Q: What does PBEsol give for LaMnNP [P4/nmm] (+3% biaxial strain in the (001) plane)?
A: The density of states within about 0.2 eV of the Fermi level is 0.523 states/eV per atom, the spin polarisation near the Fermi level is 8.49 %, the largest spin moment on one atom is 0.534 μB, the magnetocrystalline anisotropy (positive for an easy axis) is -0.002 meV/atom, the magnetocrystalline anisotropy per volume (positive for an easy axis) is -0.025 MJ/m³ and the orbital moment of the most magnetic element is 0.000 μB.

Task: estimate the HSE06 result for BaAu2 [P6/mmm].
Answer: density of states within about 0.2 eV of the Fermi level 0.262 states/eV per atom and mean Fermi velocity 8.315 10⁵ m/s

Q: What does rSCAN give for δ-tungsten mononitride?
A: The density of states within about 0.2 eV of the Fermi level is 0.486 states/eV per atom and the mean Fermi velocity is 7.388 10⁵ m/s.

Task: estimate the r2SCAN+rVV10 result for columbium ((110) in-plane biaxial strain of +1.6%, no out-of-plane cell relaxation).
Answer: density of states within about 0.2 eV of the Fermi level 1.515 states/eV per atom, mean Fermi velocity 5.608 10⁵ m/s, energy relative to the unstrained cell 10.78 meV/atom and mean in-plane stress, positive in tension 5.793 GPa